When a surface Ru atom (bonded to 6 Al and 4 Ru, and to I of the adsorbate; 0.1 Å above the adsorbate-free surface's top heavy atom; one of 5 alike) beside reacted SiI4 (split into ISi (on Ru) and 3 × I (on Ru)) on bare RuAl(110) (coverage 1.00 per nm²) is calculated with RPBE ΔSCF on r2SCAN+rVV10 geometries (remark: its lab check passed, but had no case like this; its calibration, in a metal, may not carry over; other products may be lower), the core-level Ru 3d5/2 binding energy (from the Fermi level, calibrated to one measured line) is 278.78 eV.
We ran RPBE ΔSCF on r2SCAN+rVV10 geometries on a surface Ru atom (bonded to 9 Ru, and to Cl of the adsorbate; level with the adsorbate-free surface's top heavy atom; one of 4 alike) beside reacted SiCl4 (split into Cl3Si (on Ru) and Cl (on Ru)) on bare Ru(0001) (coverage 0.99 per nm²) (remark: its lab check passed, but had no case like this; other products may be lower) and found that its core-level Ru 3d5/2 binding energy (from the Fermi level, calibrated to one measured line) is 279.76 eV and its core-level Ru 3d5/2 binding-energy shift (relative to the substrate's own line) is -0.23 eV.